Computed values

Compound; Symmetry; Method; n (λ = 589 nm, E at 45° to c); Refractive index n_b at 589 nm; RI at 589 nm (vibration direction 26° from a)
Tl8HfMo6O24; C2/m, monoclinic; r2SCAN shifted to the HSE06 gap; 2.15; 2.17; 2.18